Simulation summary

Zr substituting for Pt in L12 CrPt3 (space group Pm-3m) (1 in 24) was studied in DFT-r2SCAN, where its N(E) within ~0.4 eV of E$_F$ equals 0.981 states/eV per atom, its electron spin polarization in an energy window around E$_F$ equals 51.99 % and its maximum local spin moment equals 3.284 Bohr magnetons.

CaLaRh$_2$ (space group P4/mmm, #123) was studied in DFT-PBEsol, where its N(E) within ~0.4 eV of E$_F$ equals 0.422 states/eV per atom.

Within HISS, a substitutional B impurity at the N site (B$_\text{N}$) in Hf$_3$AlN (space group Cmcm, #63) (substitution level 1/6) is found to have a N(E) within ~0.4 eV of E$_F$ of 0.371 states/eV per atom.

Within DFT-r2SCAN, a neutral Ir monovacancy (V$_\text{Ir}$) in LaIr$_3$Zn$_2$ (space group P6/mmm, #191) (36 atoms per supercell) is found to have a N(E) within ~0.4 eV of E$_F$ of 0.685 states/eV per atom.

A substitutional Sb impurity at the Si site (Sb$_\text{Si}$) (next to 3 Co, 5 Hf and 1 Si) in Hf$_3$CoSi$_3$ (space group C2/m, #12) (x_Sb = 8.33%) was studied in MS-PBEl (remark: doubtful: the average over energy may be far from the value at the Fermi level itself, and can even change the other way), where its N(E) within ~0.4 eV of E$_F$ equals 0.511 states/eV per atom.

TiTaRu$_2$ (space group Cmmm, #65) was studied in rev-vdW-DF2, where its N(E) within ~0.4 eV of E$_F$ equals 1.060 states/eV per atom.

Within DFT-r2SCAN, a neutral N interstitial in PdAg (space group P-6m2) (36-atom cell) is found to have a N(E) within ~0.4 eV of E$_F$ of 0.422 states/eV per atom.

Within DFT-HSE06, Ti2W2AlC3 (space group P63mc) is found to have a N(E) within ~0.4 eV of E$_F$ of 0.211 states/eV per atom.